Calculated properties

formula, symmetry, system, method, result
Ca₂MnAs₂, "Cmc2₁, orthorhombic", -, HSE06, calculated bandgap energy 1.76 eV
AlVO4, I-4, -, r²SCAN, mass density 1.93 g/cm³; energy relative to the most stable decomposition products 39 meV per atom; cohesive energy 6.09 eV atom⁻¹
LiNb₂O₅, "Cmcm, orthorhombic", -, r²SCAN, ΔE_f -2.75 eV atom⁻¹
Lu2Pd2Pb, P4/mbm, -, r2SCAN+rVV10, current spin polarization (I_maj − I_min)/(I_maj + I_min) 0.0 %; rms group velocity of electrons at the Fermi energy 6.05 10⁵ m/s; minimum directional plasma frequency 3.95 eV; electron mean free path–resistivity product λρ_0 14.7 10⁻¹⁶ Ω m²; ρλ along the best axis 10.8 10⁻¹⁶ Ω m²; ρ_0λ along the worst transport axis 18.1 10⁻¹⁶ Ω m²
NaSi₂P₃, "Cmc2₁, orthorhombic", start: r²SCAN, G₀W₀@r2SCAN, G0W0-corrected r2SCAN minimum direct band gap 2.33 eV; energy of the minimum direct gap above E_g in r²SCAN-based G₀W₀ 0.04 eV
Zr₂AsTe₂, "R3̄m, rhombohedral", -, "phonons alone in PBEsol, at 300 K", electron MFP at 300 K 5.6 nm
Nb₂Pd₃S₈, "Pbam, orthorhombic", -, "an independent-particle absorption spectrum (r2SCAN, shifted to HSE06's gap)", ε_∞ (IPA) 11.72; long-wavelength birefringence in the independent-particle approximation 0.193; long-wavelength refractive index (IPA) 3.42; polarization-dependent absorption edge shift 0.31 eV; calculated absorption onset relative to the band gap 0.12 eV
ThGe₂O₆, "R32, rhombohedral", -, GGA-PBEsol, calculated bandgap energy 1.96 eV